First-principles data

ScCd2 (P6/mmm) by HSE06 => B_0 66 GPa
MgHgZn3Se5 (#160) by MACE-MPA-0 (machine-learned potential) => B_0 50 GPa
SnPtS4 (P-3m1) by SevenNet-0+D3(BJ) (machine-learned potential) => B_0 54 GPa
ZnIn3AsTe4 (#1) by PBEsol => B_0 32 GPa
NaSrBi (#216) by PET-MAD-S 1.6 (machine-learned potential) => B_0 22 GPa
Mg6ZnGa (#200) by HSE06 => B_0 42 GPa
Al2B2PAs3 (Cm) by MACE-MPA-0+D3(BJ) (machine-learned potential) => B_0 85 GPa
PdPtCl6 (#148) by PET-MAD-S 1.6 (machine-learned potential) => B_0 45 GPa
CuCdGaS3 (#8) by PBEsol => B_0 76 GPa
NaAcPb2S4 (#139) by MACE-MPA-0 (machine-learned potential) => B_0 49 GPa
PtZn2Ga (P4/mmm) by PBEsol => B_0 132 GPa
MgNi3Sc4 (#229) by r2SCAN => B_0 93 GPa
Mn6ZnGaSn4 (#191) by r2SCAN (remark: doubtful) => B_0 59 GPa
Fe3RuSi4 (#229) by r2SCAN => B_0 268 GPa
NbIr2Ga (#139) by PBEsol => B_0 269 GPa
BaZnGa (#194) by PBEsol => B_0 38 GPa
ZrScRh10 (#12) by MACE-MPA-0 (machine-learned potential) => B_0 214 GPa
Si (#206) by PBEsol => B_0 90 GPa [experiment: bulk modulus = 117 GPa (Si-III (bc8), pressure derivative fixed at 5, compression)]
Cu2ZnBr4 (#121) by vdW-DF-cx => B_0 26 GPa
AuZn3 (#221) by PBEsol => B_0 119 GPa
Mg2CuGa3 (#25) by PET-OMat-S (machine-learned potential) => B_0 59 GPa
MgZn3Zr4Rh4 (#107) by MACE-MPA-0 (machine-learned potential) => B_0 125 GPa
La4Al4SeS (C2/m) by PBEsol => B_0 71 GPa
Sr2CuPbTe4 (P2/m) by PET-OMat-S (machine-learned potential) => B_0 31 GPa
KNaOsO4 (#82) by MACE-MPA-0 (machine-learned potential) (remark: doubtful: it relaxed to a cell whose proportions differ from the given one's by over 8%) => B_0 7 GPa
K2ScH5 (#123) by vdW-DF3-opt1 => B_0 16 GPa
SiGe9 (#160) by MACE-MPA-0 (machine-learned potential) => B_0 75 GPa
TaV2Mn (#71) by PBEsol => B_0 227 GPa
AlSc2Zr (#123) by PET-MAD-S 1.6 (machine-learned potential) => B_0 71 GPa
NbMnRu2 (#123) by PBEsol => B_0 244 GPa
PbMnBr2I2 (#12) by HSE06+D3(BJ) => B_0 20 GPa
Ba2YLuO5 (P1) by PBEsol => B_0 94 GPa